DFT results

Crystal & Space group & System & Method & V/N [Å³/atom] \\
\hline
SnTiSrBaO$_6$ & Pmmm & at 2.5 GPa & PET-OMat-S+D3(BJ) (machine-learned potential) & 13 \\